Q: What does r2SCAN + T-matrix and Boltzmann transport give for a silver substitutional on silicon in 4H-SiC (4H, Si(h) site, neutral charge state, 3 unpaired electrons, defect concentration 1×10²⁰ cm⁻³) (remark: this method missed its lab check; leaves out scattering by the defect's spin or reorientation)?
A: The average phonon-defect scattering rate at 2 THz due to force-constant changes only is 0.21 ns⁻¹, the average phonon-defect scattering rate at 3 THz due to force-constant changes only is 1.2 ns⁻¹, the average phonon-defect scattering rate at 4 THz due to force-constant changes only is 4.7 ns⁻¹, the average phonon-defect scattering rate at 6 THz due to force-constant changes only is 90 ns⁻¹, the average phonon-defect scattering rate at 8 THz due to force-constant changes only is 130 ns⁻¹ and the average phonon-defect scattering rate at 12 THz due to force-constant changes only is 88 ns⁻¹.